Simulation summary

We ran r2SCAN+rVV10 on the ligand transfer O* + CF4 → O-CF3* + F*, which hands F to a top Si atom (originally bonded to 4 O) on amorphous SiO₂ (1.4 free OH per nm²) (1.45 nm² slab cell) (remark: not checked against measurements; a lower path may exist; one patch of a glass that a learned potential made; the site is in a strained three-membered ring; the surface is metastable, as it has a lower form) and found that its activation barrier (from the adsorbed state) is 3.10 eV, its transition-state energy (relative to the separated reactants) is 2.77 eV, its reverse barrier is 3.82 eV and its overall barrier (largest rise from any state to a later one) is 3.10 eV.